Computed values

With PBEsol, we obtain for C2GeSi2Sn in Cm, No. 8 an electronic density of states near the Fermi level (within about 0.2 eV) of 0.109 states/eV per atom.